Calculated properties

ordered Ga$_{0.5}$Al$_{0.25}$In$_{0.25}$P$_{0.75}$As$_{0.25}$ (space group Cm, monoclinic) / WC (remark: doubtful: it includes the strain energy of another functional's geometry) / energy of mixing from Ga2Al2P3As and Ga2In2P3As in the Cmm2 structure 4.790 meV/atom